Calculations on Cs2HgS2 in Pbam (-1.2% biaxial strain in the (010) plane) with MACE-MPA-0 (machine-learned potential) yield an average volume per atom of 38.4 A^3/atom.